Calculated properties

BaTi(AsO4)2 (C2/m) / r2SCAN / depth of the hole polaron level: 2.31 eV / E_ST(h⁺): 0.898 eV
TlCu4Se3 (P4/mmm) / r2SCAN / computed band-gap energy: 0.00 eV
(100) Ti3Ta2MoB4 surface (Amm2) / r2SCAN (remark: on the TiTa2Mo side of (100), O next to Ta and Ti, H to Mo and Ta) / r2SCAN dissociative adsorption energy of H2O (adjacent fragments): -3.45 eV
BaTaO2N (P4/mmm) / HSE06 / smallest HSE06 direct gap between the first and second conduction bands near the band edge (up to 5 eV): 0.03 eV
Sr8Cr7TeO32 (P1) / r2SCAN / mean atomic volume: 14.5 Å^3/atom
(100) SiTeS surface (P2_1/c) / band alignment in G0W0 (on r²SCAN's bands) / IP (G0W0, most stable surface): 6.70 eV / EA (G0W0, most stable surface): 3.43 eV
Ca3AsP2 (P-62m) / r2SCAN / shear modulus μ: 34 GPa / Young's modulus of elasticity: 84 GPa
Co2VSi (Fm-3m), (110) surface / r2SCAN / E_surf: 2.46 J/m2
Sr3Al2O6 (P1) / an optimally tuned hybrid (PBE-based, with a spin-orbit correction) / offset of the lowest direct gap above the band gap, calculated with the optimally tuned hybrid: 0.00 eV
SrCrReO6 (P312) / HSE06 / computed band-gap energy: 2.40 eV
orthorhombic CaVO3 (Pnma) / r²SCAN+U, with HSE06's ε∞ / ε(0): 59.6
LaAuO (P4/nmm) / r2SCAN / E_f: -2.40 eV per atom
GaAl2P3 (Cc), gallium-site silver / the study of a defect (r²SCAN, against HSE06's band edges, with one trapped carrier's self-interaction removed) / E_f(defect) at E_F = (E_V + E_C)/2 for the most favorable chemical potentials: 1.84 eV / ΔH_f of the defect at E_F = E_VBM + E_g/2 on its energetically preferred site, in its most favorable growth limit: 1.84 eV
GdBiS3 (R3c) / r2SCAN / shear modulus μ: 20 GPa / Young's modulus of elasticity: 53 GPa
CdCN2 (R-3m) / RPA on RPBE's orbitals, for r²SCAN's lowest face / RPA surface energy: 0.47 J/m2
scheelite ScVO4, vanadium-site tin / r²SCAN, against HSE06's band edges / acceptor level above the VBM: 0.82 eV / trap depth of the deepest defect level, relative to the nearest band edge: 0.82 eV
(203) Hf2TaC3 surface (Pnma) / r2SCAN / E_surf: 1.76 J/m2
Sr3Ga3Ge2NbO14 (P321) / HSE06 / E_f: -2.43 eV per atom
c-Zr3N4 / HSE06 / computed band-gap energy: 1.56 eV [lab value: band gap 1.6 eV (cubic Th3P4 type, direct; spectroscopy combined with theory, soft X-ray spectroscopy)]
Fe2Pd (Fd-3m) / r2SCAN / largest atomic magnetic moment: 2.91 μB / μ_0M_s: 1.77 T / magnitude of the spin polarisation P at the Fermi energy: 53 % / energy change from FM to the most stable non-FM ordering: 184 meV per magnetic atom
Mo2NiP (C2/m), (110) surface / RPBE / RPBE-calculated hydrogen adsorption energy ΔE_H*: -0.57 eV
V40BC16 (P1), no spin / r2SCAN / computed band-gap energy: 0.00 eV
NdTa3O9 (P2_1/m) / r2SCAN / D_calc: 8.25 g cm⁻³ / ΔE vs. competing phases: -5 meV/atom
NaYZnWO6 (P2_1) / r2SCAN / E_f: -2.62 eV per atom